Simulation summary

r2SCAN gives diffusion of the Cu self-interstitial along the (112)[1-10] symmetric tilt grain boundary in θ-CuAl2 (remark: not checked against measurements) a defect segregation energy, E_seg, from the CuAl₂ bulk to the boundary (negative for attraction) of -1.24 eV.